DFT results

α-cristobalite SiO2(101) with 4.9 single silanols per nm², band of the Si-O stretch of OH bonded to Si (mixed with the bend of OH bonded to Si; motion of the slab's own bonds; 6 modes per cell) at the reacting site before the step La-O-H* + HfCl4 → La-O-HfCl3* + HCl (earlier: LaCp3 binds at O-H and loses Cp as CpH, then H2O replaces the grafted group's Cp with OH, releasing CpH (twice)), 1.6 nm² cell; r²SCAN+rVV10 (remark: such values missed their lab check in r2SCAN+rVV10; other bonds also changed, which the equation doesn't show); ω_harm (intensity-weighted mean): 894 cm-1; vibrational wavenumber in the harmonic approximation with hydrogen exchanged for deuterium: 882 cm-1